ScTiB4 (space group Pmmm) was studied in DFT (r2SCAN), where its volumetric mass density equals 4.07 g/cm³, its energy relative to competing phases equals 17 meV/atom, its E_coh per atom equals 6.56 eV per atom and its DOS at the Fermi level equals 0.22 per eV per atom.